With r²SCAN+rVV10, we obtain for cubic ordered Na$_{3}$OI$_{0.5}$Br$_{0.5}$ (space group Fm$\bar{3}$m, cubic) an atomic volume of 19.1 Å3/atom. Calculations on MgPd5Si (space group P4/mmm) with DFT-r2SCAN yield a bulk elastic modulus of 155 GPa. Calculations on the trigonal Ni$_{10}$Cu$_{8}$O(0001) surface (space group P$\bar{3}$m1, trigonal) (slab: large) with learned potential, on a structure that it relaxed and DFT didn't yield a MLIP adsorption energy of O (MLIP-relaxed structure, no DFT relaxation) of 2.46 eV, an OH adsorption energy from a machine learning potential (structure relaxed with that potential, not DFT) of 0.65 eV and an E$_{ads}$(O) − E$_{ads}$(OH) (ML potential energies and geometry, not DFT-relaxed) of 1.80 eV. Calculations on the rhombohedral Ti$_{2}$Be$_{2}$C$_{3}$(0001) surface (space group R$\bar{3}$m, rhombohedral) with DFT-r2SCAN yield a γ$_{surf}$ of 1.88 J/m2. With DFT-r2SCAN, we obtain for rhombohedral KLa$_{12}$BiSn$_{2}$O$_{24}$ (space group R3, rhombohedral) a net magnetic moment μ of 0.00 μB per atom. With r²SCAN+rVV10, we obtain for the hexagonal CaCuP(10$\bar{1}$2) surface (space group P6$_{3}$/mmc, hexagonal) a γ$_{surf}$ of 1.17 J/m2. Calculations on orthorhombic Ba$_{4}$Sb$_{2}$Te (space group Pnma, orthorhombic) with DFT-HSE06 yield a computed VBM–CBM gap of 1.48 eV. With DFT-r2SCAN, we obtain for BaPd3S (space group Pm-3m) a net magnetic moment μ of 0.00 μB per atom.